Calculated properties

Q: What does MACE-MPA-0+D3(BJ) (machine-learned potential) give for LaYScAlO6 in R3 (+1.6% biaxial strain in the (0001) plane, other dimensions held)?
A: The energy relative to the unstrained cell is 8.368 meV/atom and the mean in-plane stress, positive in tension is 6.881 GPa.

Task: estimate the MACE-MPA-0+D3(BJ) (machine-learned potential) result for willemite-II Si3N4 in I-43d (+1.5% biaxial strain in the (001) plane).
Answer: energy relative to the unstrained cell 5.040 meV/atom and mean in-plane stress, positive in tension 5.663 GPa

Q: What does PET-OMat-S (machine-learned potential) give for PtB in I4/mmm (+3.6% shear strain between [110] and [001])?
A: The energy relative to the unstrained cell is 2.897 meV/atom and the shear stress is 1.841 GPa.

Q: What does MACE-MPA-0 (machine-learned potential) give for cubic ScHfIrCo in F-43m (-2% biaxial strain in the (110) plane)?
A: The energy relative to the unstrained cell is 10.75 meV/atom and the mean in-plane stress, positive in tension is -5.421 GPa.

Q: What does PET-OMAD-S (machine-learned potential) give for cubic CsPbCl3 in Pm-3m (+1% uniaxial strain along [110])?
A: The energy relative to the unstrained cell is 0.184 meV/atom and the uniaxial stress, positive in tension is 0.163 GPa.

Task: estimate the hybrid DFT (HSE06) result for In3Ga4P4As3 in R3m (-1.5% biaxial strain in the (0001) plane).
Answer: energy relative to the unstrained cell 3.194 meV/atom and mean in-plane stress, positive in tension -1.979 GPa

Q: What does PET-OMat-S (machine-learned potential) give for hexagonal Mg2CoSn in P63/mmc (-0.5% biaxial strain in the (0001) plane)?
A: The energy relative to the unstrained cell is 0.531 meV/atom and the mean in-plane stress, positive in tension is -0.936 GPa.

Task: estimate the PET-OMAD-S (machine-learned potential) result for orthorhombic Ca2Ga2O5 in Ima2 (-1.2% uniaxial strain along [010]).
Answer: energy relative to the unstrained cell 0.926 meV/atom and uniaxial stress, positive in tension -2.057 GPa

Task: estimate the PET-OMat-S (machine-learned potential) result for hexagonal ScCo3B2 in P6/mmm (+0.75% shear strain between [11-20] and [0001]).
Answer: energy relative to the unstrained cell 0.278 meV/atom and shear stress 1.133 GPa

Q: What does DFT (r2SCAN) give for monoclinic CoPt3GeSi3 in Pm (-2.4% biaxial strain in the (010) plane, other dimensions held) (remark: doubtful)?
A: The energy relative to the unstrained cell is 23.87 meV/atom.

Q: What does SevenNet-0 (machine-learned potential) give for orthorhombic Co6Fe3Al2In in Immm (-2.25% uniaxial strain along [100], other dimensions held)?
A: The energy relative to the unstrained cell is 5.739 meV/atom and the uniaxial stress, positive in tension is -6.917 GPa.

Q: What does DFT (r2SCAN) give for corundum-type V2O3 in R-3c (+3% uniaxial strain along [11-20]) (remark: doubtful)?
A: The energy relative to the unstrained cell is 2.589 meV/atom.